r2SCAN predicts that half-Heusler YbPtSb has a magnetic moment per atom of 0.00 μB/atom.